DFT (PBEsol) predicts that La$_4$RhLi$_2$In (space group R$\bar{3}$m) has a mean atomic volume of 26.1 Å3/atom. DFT (r2SCAN) gives Nb$_3$Co$_2$NiSi$_3$ (space group P3m1) (uniaxially strained by +2% along [0001]) a R at 589 nm of 49.72 %, a n at 589 nm of 4.863, an absorption index k at 589 nm of 2.078, a n at 193 nm of 1.527 and an absorption index k at 193 nm of 2.582. MACE-MPA-0 (machine-learned potential) gives ZrWGe (space group I4/mmm) a B$_0$ of 178 GPa. DFT-LDA gives Nb$_2$PdS$_4$ (space group C2/m) a mean atomic volume of 16.6 Å3/atom. v2-sregTM gives GdMgAsO (space group P4/nmm) an effective mass of electrons of 0.33 mₑ. MACE-MPA-0 (machine-learned potential) predicts that CsKNa$_2$Te$_2$ (space group Pmma) has a mean atomic volume of 38.3 Å3/atom. hybrid DFT (HSE06) gives BaSeP2O8 (space group C2/m) (-4.5% biaxial strain in the (001) plane) a computed energy gap of 3.97 eV. HSE06+D3 gives CO$_2$-III (2 GPa) a computed energy gap of 8.49 eV. revTPSS predicts that W$_2$SeTe$_3$ (space group Pm) has an electronic DOS in a window of about ±0.2 eV centered on the Fermi energy of 0.206 states/eV per atom. DFT (r2SCAN) predicts that Ba$_2$Au$_3$In$_4$Ga (space group P$\bar{4}$m2) (-1.5% (100) biaxial strain) has a mean atomic volume of 25.9 Å3/atom. r2SCAN+rVV10 gives Sn$_2$GeZnO$_4$ (space group Pm) a lattice parameter along the a axis of 4.571 Å, a unit-cell edge length b of 3.234 Å, a c-axis length of 9.342 Å, a D$_{calc}$ of 5.393 g/cm3, an average nearest-neighbor distance of 1.969 Å and a conventional-cell β of 101.6 degrees. DFT (r2SCAN) predicts that MnPtTe (space group R3m) has a total magnetic moment per atom of 0.00 μ_B/atom.